{"compound": "one Mn atom on free-standing monolayer h-BN with a six-atom hole (one ring) whose 6 rim atoms each carry one H", "system": "at the transition state for crossing the sheet", "method": "r2SCAN+rVV10", "out-of-plane distance from the centre plane of the sheet [Å]": 0.65, "Bader effective charge of Mn, positive for electron loss [e]": 0.42, "local magnetic moment on the Mn atom from Hirshfeld partitioning [μB]": 4.68, "M_tot [μB]": 5, "shortest manganese–hydrogen distance [Å]": 1.85, "shortest manganese–nitrogen distance [Å]": 2.20}
{"compound": "free-standing h-BN monolayer with one B vacancy and one Pt adatom, at 2% biaxial tensile strain", "system": "relaxed adsorption geometry", "method": "r2SCAN+rVV10", "remark": "this method missed its lab check", "out-of-plane distance from the centre plane of the sheet [Å]": 1.11}
{"compound": "one Pt atom on free-standing pristine monolayer InSe", "system": "where it lands", "method": "r2SCAN+rVV10", "remark": "this method missed its lab check", "out-of-plane distance from the centre plane of the sheet [Å]": 2.56}
{"compound": "W single atom on free-standing 1L h-BN with a four-atom vacancy cluster (one N plus three neighbours) terminated by 6 H, one per rim atom", "system": "at the transition state for crossing the sheet", "method": "r2SCAN+rVV10", "out-of-plane distance from the centre plane of the sheet [Å]": 0.39, "Bader effective charge of W, positive for electron loss [e]": 0.37, "local magnetic moment on the W atom from Hirshfeld partitioning [μB]": 1.72, "M_tot [μB]": 2, "shortest tungsten–boron distance [Å]": 2.10, "shortest tungsten–nitrogen distance [Å]": 2.13}
{"compound": "one platinum atom on an unsupported 1H-MoSe2 monolayer with a pair of selenium vacancies stacked directly above one another in the two faces", "system": "at the transition state for crossing the sheet", "method": "r2SCAN+rVV10", "remark": "the top is a crossing of two electronic states", "out-of-plane distance from the centre plane of the sheet [Å]": 0.43, "Bader effective charge of Pt, positive for electron loss [e]": -0.81, "shortest platinum–molybdenum distance [Å]": 2.35, "energy cost of deforming the sheet [eV]": 3.31}
{"compound": "isolated Cu atom on a suspended pristine 1T-TiS2 monolayer", "system": "at the transition state for crossing the sheet", "method": "r2SCAN+rVV10", "out-of-plane distance from the centre plane of the sheet [Å]": 0.00, "Bader effective charge of Cu, positive for electron loss [e]": 0.34, "local magnetic moment on the Cu atom from Hirshfeld partitioning [μB]": 0.01, "M_tot [μB]": 1, "shortest copper–sulfur distance [Å]": 2.17, "shortest copper–titanium distance [Å]": 2.40}
{"compound": "one Al atom on free-standing pristine monolayer 1H-TaS2", "system": "at the transition state for passing through", "method": "rev-vdW-DF2", "out-of-plane distance from the centre plane of the sheet [Å]": 1.14, "Bader effective charge of Al, positive for electron loss [e]": 2.19, "local magnetic moment on the Al atom from Hirshfeld partitioning [μB]": 0.00, "M_tot [μB]": 0, "shortest aluminum–sulfur distance [Å]": 2.14, "shortest aluminum–tantalum distance [Å]": 2.79}
{"compound": "single Mn atom on S-deficient freestanding monolayer 1T-ZrS2, with a closest pair of S atoms removed from the top and bottom surfaces", "system": "relaxed adsorption geometry", "method": "r2SCAN+rVV10", "remark": "this method missed its lab check", "out-of-plane distance from the centre plane of the sheet [Å]": 1.68}
{"compound": "one sodium atom on an unsupported 1H-WSe2 monolayer with a pair of selenium vacancies stacked directly above one another in the two faces", "system": "at the transition state for crossing the sheet", "method": "r2SCAN+rVV10", "out-of-plane distance from the centre plane of the sheet [Å]": 0.00, "Bader effective charge of Na, positive for electron loss [e]": 0.74, "local magnetic moment on the Na atom from Hirshfeld partitioning [μB]": 0.01, "M_tot [μB]": 1, "shortest sodium–tungsten distance [Å]": 2.53, "shortest sodium–selenium distance [Å]": 3.02}
{"compound": "lone molybdenum adatom on suspended monolayer graphene with a subnanometre one-ring pore (six C atoms removed) whose 6 edge atoms are each capped by one fluorine atom", "system": "relaxed adsorption geometry", "method": "r2SCAN+rVV10", "remark": "this method missed its lab check", "out-of-plane distance from the centre plane of the sheet [Å]": 2.00}
{"compound": "single Ta atom on freestanding pristine monolayer 1H-MoTe2", "system": "at the transition state for crossing the sheet", "method": "r2SCAN+rVV10", "remark": "the top is a crossing of two electronic states", "out-of-plane distance from the centre plane of the sheet [Å]": 2.97, "Bader effective charge of Ta, positive for electron loss [e]": 0.76, "shortest tantalum–tellurium distance [Å]": 2.59, "shortest tantalum–molybdenum distance [Å]": 2.93, "energy cost of deforming the sheet [eV]": 1.00}
{"compound": "single Sb atom on freestanding pristine monolayer 1H-MoS2", "system": "relaxed adsorption geometry", "method": "r2SCAN+rVV10", "remark": "this method missed its lab check", "out-of-plane distance from the centre plane of the sheet [Å]": 3.94}
{"compound": "one Pt atom on a free-standing graphene monolayer with a divacancy and 4 substitutional O at its rim", "system": "at the transition state for crossing the sheet", "method": "r2SCAN+rVV10", "out-of-plane distance from the centre plane of the sheet [Å]": 1.13, "Bader effective charge of Pt, positive for electron loss [e]": 0.54, "shortest platinum–carbon distance [Å]": 1.91, "shortest platinum–oxygen distance [Å]": 1.94, "energy cost of deforming the sheet [eV]": 7.83}
{"compound": "one Ir atom on a free-standing graphene monolayer with a divacancy and 4 substitutional O at its rim", "system": "at the preferred binding site", "method": "r2SCAN+rVV10", "remark": "a lower state that displaces an atom of the sheet isn't counted", "out-of-plane distance from the centre plane of the sheet [Å]": 0.36, "Bader effective charge of Ir, positive for electron loss [e]": 0.69, "shortest iridium–carbon distance [Å]": 1.90, "shortest iridium–oxygen distance [Å]": 1.95}
{"compound": "one Zr adatom on free-standing monolayer h-BN with a four-atom hole (one N and its three neighbours) whose 6 rim atoms are replaced by O", "system": "relaxed adsorption geometry", "method": "r2SCAN+rVV10", "remark": "this method missed its lab check", "out-of-plane distance from the centre plane of the sheet [Å]": 0.00}
{"compound": "one Cr atom on free-standing pristine monolayer 1H-TaS2", "system": "at the transition state for passing through", "method": "rev-vdW-DF2", "out-of-plane distance from the centre plane of the sheet [Å]": 0.31, "Bader effective charge of Cr, positive for electron loss [e]": 0.76, "local magnetic moment on the Cr atom from Hirshfeld partitioning [μB]": 0.92, "M_tot [μB]": 1.14, "shortest chromium–sulfur distance [Å]": 2.21, "shortest chromium–tantalum distance [Å]": 2.43}
{"compound": "single Ru atom on suspended 1H-MoS2 monolayer with a 21.8° 5-7 tilt grain boundary having S-S bonds", "system": "relaxed adsorption geometry", "method": "r2SCAN+rVV10", "remark": "this method missed its lab check", "out-of-plane distance from the centre plane of the sheet [Å]": 1.32}
{"compound": "isolated Au atom on a suspended pristine 1T-TiS2 monolayer", "system": "relaxed adsorption geometry", "method": "r2SCAN+rVV10", "remark": "this method missed its lab check", "out-of-plane distance from the centre plane of the sheet [Å]": 2.12}
{"compound": "one K atom on a free-standing 1H-TaS2 sheet with an isolated Ta vacancy", "system": "at the transition state for crossing the sheet", "method": "rev-vdW-DF2", "out-of-plane distance from the centre plane of the sheet [Å]": 0.00, "Bader effective charge of K, positive for electron loss [e]": 0.67, "local magnetic moment on the K atom from Hirshfeld partitioning [μB]": 0.00, "M_tot [μB]": 0, "shortest potassium–sulfur distance [Å]": 2.84, "shortest potassium–tantalum distance [Å]": 3.33}
{"compound": "single Sn atom on freestanding pristine monolayer 1H-WSe2", "system": "relaxed adsorption geometry", "method": "r2SCAN+rVV10", "remark": "this method missed its lab check", "out-of-plane distance from the centre plane of the sheet [Å]": 4.33}
{"compound": "one Li atom adsorbed on 6% biaxially tensile-strained free-standing pristine monolayer h-BN", "system": "relaxed adsorption geometry", "method": "r2SCAN+rVV10", "remark": "this method missed its lab check", "out-of-plane distance from the centre plane of the sheet [Å]": 2.41}
{"compound": "single Fe atom on S-deficient freestanding monolayer 1T-ZrS2, with a closest pair of S atoms removed from the top and bottom surfaces", "system": "at the transition state for crossing the sheet", "method": "r2SCAN+rVV10", "out-of-plane distance from the centre plane of the sheet [Å]": 0.00, "Bader effective charge of Fe, positive for electron loss [e]": 0.08, "shortest iron–sulfur distance [Å]": 2.21, "shortest iron–zirconium distance [Å]": 2.58, "energy cost of deforming the sheet [eV]": 0.93}
{"compound": "single Ne atom on a pristine freestanding 1H-WSe2 monolayer", "system": "at the top of the permeation barrier", "method": "r2SCAN+rVV10", "out-of-plane distance from the sheet's midplane [Å]": 0.80, "Bader net charge Q_Ne [e]": -0.15, "nearest-neighbor distance from guest Ne to sheet W [Å]": 2.29, "pore dilation (average lateral displacement of the closest sheet atoms away from the guest species) [Å]": 0.24, "largest shift in position of a sheet atom [Å]": 0.35, "substrate deformation energy [eV]": 2.40}
{"compound": "single Cs adatom on suspended graphene with a tetravacancy made by removing one C atom and its three neighbours, each of its 6 edge atoms terminated by one H", "system": "relaxed adsorption geometry", "method": "r2SCAN+rVV10", "remark": "this method missed its lab check", "out-of-plane distance from the centre plane of the sheet [Å]": 2.80}
{"compound": "Mn single atom on pristine 2D hexagonal bilayer SiO2, free-standing", "system": "relaxed adsorption geometry", "method": "r2SCAN+rVV10", "remark": "this method missed its lab check", "out-of-plane distance from the centre plane of the sheet [Å]": 5.13}
{"compound": "one He atom on free-standing graphene with a 21.8° tilt boundary of pentagons and heptagons", "system": "at the transition state for passing through", "method": "r2SCAN+rVV10", "out-of-plane distance from the sheet's midplane [Å]": 0.06, "in-plane distance from the defect centre [Å]": 0.02, "Bader net charge Q_He [e]": -0.07, "nearest-neighbor distance from guest He to sheet C [Å]": 1.63, "pore dilation (average lateral displacement of the closest sheet atoms away from the guest species) [Å]": 0.06, "largest shift in position of a sheet atom [Å]": 0.35}
{"compound": "one Mo atom on free-standing pristine monolayer 1H-WSe2, at 2% biaxial tension", "system": "where it lands", "method": "r2SCAN+rVV10", "remark": "this method missed its lab check", "out-of-plane distance from the centre plane of the sheet [Å]": 3.65}
{"compound": "isolated chromium atom on a free-standing hexagonal BN monolayer with a single boron vacancy", "system": "relaxed adsorption geometry", "method": "r2SCAN+rVV10", "remark": "this method missed its lab check", "out-of-plane distance from the centre plane of the sheet [Å]": 1.11}
{"compound": "one Cu atom on a free-standing 1H-MoS2 sheet with an isolated Mo vacancy", "system": "at the transition state for crossing the sheet", "method": "r2SCAN+rVV10", "remark": "the saddle is unconfirmed", "out-of-plane distance from the centre plane of the sheet [Å]": 0.35, "Bader effective charge of Cu, positive for electron loss [e]": 0.61, "local magnetic moment on the Cu atom from Hirshfeld partitioning [μB]": 0.09, "M_tot [μB]": 1, "shortest copper–sulfur distance [Å]": 2.29, "shortest copper–molybdenum distance [Å]": 2.87}
{"compound": "single aluminum atom on free-standing graphene with a C monovacancy under a 2% biaxial tensile strain", "system": "at the transition state for crossing the sheet", "method": "r2SCAN+rVV10", "out-of-plane distance from the centre plane of the sheet [Å]": 0.01, "Bader effective charge of Al, positive for electron loss [e]": 2.37, "local magnetic moment on the Al atom from Hirshfeld partitioning [μB]": 0.08, "M_tot [μB]": 1, "shortest aluminum–carbon distance [Å]": 1.75, "energy cost of deforming the sheet [eV]": 1.19}
{"compound": "isolated sulfur atom on freestanding graphene with a one-ring, six-atom nanopore whose 6 rim carbons are replaced by oxygen", "system": "at the top of the permeation barrier", "method": "r2SCAN+rVV10", "out-of-plane distance from the sheet's midplane [Å]": 0.01, "Bader net charge Q_S [e]": -0.02, "magnetic moment in the PAW sphere of S [μB]": 1.14, "nearest-neighbor distance from guest S to sheet O [Å]": 2.84, "largest shift in position of a sheet atom [Å]": 0.02, "substrate deformation energy [eV]": 0.01}
{"compound": "single Ru atom on S-deficient freestanding monolayer 1T-SnS2, with a closest pair of S atoms removed from the top and bottom surfaces", "system": "at the transition state for crossing the sheet", "method": "r2SCAN+rVV10", "out-of-plane distance from the centre plane of the sheet [Å]": 0.35, "Bader effective charge of Ru, positive for electron loss [e]": 0.07, "local magnetic moment on the Ru atom from Hirshfeld partitioning [μB]": 0.19, "M_tot [μB]": 0, "shortest ruthenium–sulfur distance [Å]": 2.23, "shortest ruthenium–tin distance [Å]": 2.45}